Calculated properties

[MACE-MPA-0 (machine-learned potential)] LaAl₂Si₂ in I4/mmm, neutral Al vacancy defect (VAl), 45-atom cell, from the pure elements: E_form = 0.01 eV
[HSE06+D3] Hf₂ZrS₄Te₂ in C2/m, isolated sheet, 1 layer: calculated band gap = 0.59 eV
[optB88-vdW] chalcopyrite MgGeP₂, Be atom occupying a Ge lattice site (BeGe), 1 in 8: calculated widest gap in the density of states around E_F = 1.484 eV, calculated energy gap between occupied and unoccupied states = 0.000 eV; vs observed: undoped MgGeP2 (sphalerite, F-43m): band gap 2.0 eV
[HSEsol] ScZrRh2 in Fm-3m: mean density of states in a window of roughly ±0.2 eV centred on E_F = 0.643 states/eV per atom, Fermi velocity averaged over the Fermi surface = 5.026 10⁵ m/s